Computed values

When the (110) surface of Sc5RhGa4 (space group P4/mmm) (4.7 Å film) is calculated with PBEsol (remark: doubtful), the density of states within about 0.2 eV of the Fermi level is 0.978 states/eV per atom. We ran LDA on the (1 1 0) facet of ordered NbW<sub>0.5</sub>Mo<sub>0.5</sub> (space group F-43m) (slab thickness = 6.8 Å) (remark: doubtful) and found that its density of states within about 0.2 eV of the Fermi level is 1.071 states/eV per atom. When Rh<sub>2</sub>Co<sub>3</sub>Ni (space group P3m1) is calculated with PBEsol+SOC, the density of states within about 0.2 eV of the Fermi level is 1.225 states/eV per atom, the largest spin moment on one atom is 1.730 μB and the largest orbital moment on one atom, in size is 0.083 μB. We ran r²SCAN on the (10-10) surface of TaIrAl (space group P-62m) (6.4 Å film) and found that its density of states within about 0.2 eV of the Fermi level is 0.762 states/eV per atom. When the (0 1 0) facet of Zr<sub>2</sub>NiCu (space group P2<sub>1</sub>/m) (slab thickness = 6.2 Å) is calculated with mBEEF, the density of states within about 0.2 eV of the Fermi level is 1.010 states/eV per atom. When the (100) surface of In2GaTe3 (space group I4/mmm) (8.6 Å film) is calculated with PBEsol, the density of states within about 0.2 eV of the Fermi level is 0.419 states/eV per atom. We ran WC on a (10-11) slab of Pt<sub>2</sub>PdIn<sub>4</sub> (around 7 Å in thickness, indices relative to the ordered structure's axes, outermost In exchanged for Al) (remark: doubtful) and found that its density of states within about 0.2 eV of the Fermi level is 0.367 states/eV per atom. When the (1 0 0) facet of TaW<sub>4</sub> (space group I4/m) (slab thickness = 14.2 Å) is calculated with r²SCAN+SOC, the density of states within about 0.2 eV of the Fermi level is 0.551 states/eV per atom. When the (1 0 1) facet of V<sub>6</sub>Ga<sub>2</sub>C (space group I4/mmm) (slab thickness = 17.6 Å) is calculated with LDA, the density of states within about 0.2 eV of the Fermi level is 0.852 states/eV per atom. When the (1 0 0) facet of Ag<sub>2</sub>H<sub>2</sub>F<sub>5</sub> (space group Immm) (slab thickness = 5.3 Å) is calculated with r²SCAN, the density of states within about 0.2 eV of the Fermi level is 0.500 states/eV per atom. When the (100) surface of VIr5 (space group Cmmm) (3.8 Å film) is calculated with r²SCAN, the density of states within about 0.2 eV of the Fermi level is 1.504 states/eV per atom. We ran PBEsol on the (1 0 0) facet of Cu<sub>2</sub>InSn (space group Pmmn) (slab thickness = 8.1 Å) (remark: doubtful) and found that its density of states within about 0.2 eV of the Fermi level is 0.475 states/eV per atom. When the (0001) facet of Ca<sub>3</sub>Sn (space group P6<sub>3</sub>/mmc) (slab thickness = 11.1 Å) is calculated with r²SCAN+SOC, the density of states within about 0.2 eV of the Fermi level is 0.664 states/eV per atom. We ran r²SCAN on the (1 0 0) facet of CaLaZn (space group I4mm) (slab thickness = 5.4 Å) and found that its density of states within about 0.2 eV of the Fermi level is 0.776 states/eV per atom. When the (001) surface of CoCu2 (space group P2/m) (12.3 Å film) is calculated with r²SCAN, the density of states within about 0.2 eV of the Fermi level is 0.585 states/eV per atom, the spin polarisation near the Fermi level is -49.86 % and the largest spin moment on one atom is 1.982 μB. We ran PBEsol on the (1 1 0) facet of Ti<sub>6</sub>C<sub>3</sub>N<sub>2</sub> (space group C2/m) (slab thickness = 4.3 Å) and found that its density of states within about 0.2 eV of the Fermi level is 0.629 states/eV per atom.